Simulation summary

Compound, System, Functional, Remark, Reactant E_ad (negative for exothermic adsorption) [eV]
α-cristobalite SiO2(101) surface with 4.9 single silanol groups/nm², "reaction O-AlMeCl* + H → O-AlCl(CH2)* + H2 (hydrogen abstraction by a radical; following O-H* + AlMe2Cl → O-AlMeCl* + CH4; the grafted Al is bonded to one O and one OH of the surface), slab area 1.63 nm² per cell", HSE06-D3(BJ)//r2SCAN+rVV10, not checked against measurements; no other adsorption site was searched, -0.03